First-principles data

Crystal & Symmetry & Case & Functional & Remark & Result \\
\hline
SnCu2SiO6 & Pmm2 & lattice fixed to that of Cu2SnGeO6 & r2SCAN+D3(BJ) & without LO-TO splitting & top optical phonon 952 cm-1 \\
Ti2TeSe5 & Pm & - & r2SCAN & doubtful: it includes the strain energy of another functional's geometry & energy of mixing from TiSe3 and TiTe3 in the P21/m structure 0.319 meV/atom \\
Mg2Na2Si2O7 & P-31m & - & LAK & doubtful & hole mass (harmonic mean over directions) 1.745 m_e \\
PtHfSe3Te & P3m1 & biaxially strained by +1.5% in the (0001) plane, cell otherwise fixed & LDA (VWN) & - & calculated band gap 0.00 eV \\